Calculated properties

Sr2HfMnO6 (No. 123), -2% axial strain in the [001] direction / GGA-PBE (remark: not the ground state) / mean ε_trans 0.422 %